crystal & space group & theory & remark & energy of formation [eV/atom] \\
\hline
SiSe2F5 & C2/m & LDA & doubtful: it includes the strain energy of another functional's geometry & -2.31 \\
TiMoPtAl & Pmmm & rSCAN & doubtful: it includes the strain energy of another functional's geometry & -0.67 \\
Y2HfC3 & I4/mmm & MACE-MPA-0 (machine-learned potential) & - & -0.29 \\
Sr2Ni4SiGe3 & Amm2 & r²SCAN+rVV10 & - & -0.55 \\
RhPt3 & Pm-3m & HSE06 & doubtful: it includes the strain energy of another functional's geometry & 0.01 \\
PdTeSe & Pmn2_1 & PET-MAD-S 1.6 (machine-learned potential) & - & -0.29 \\
MgBe2P2 & P-3m1 & PBEsol & - & -0.49 \\
InAl4P5 & R3m & PET-OMAD-S (machine-learned potential) & - & -0.48 \\
Ba2LuAsO6 & Fm-3m & LDA & - & -2.94 \\
NaLaTe2 & R-3m & MS0 & - & -1.51 \\
Pb7S5Se2 & R-3m & rMS-RPBEl & - & -0.43 \\
Cs2RuBr5Cl & I4mm & HSE06 & - & -1.26 \\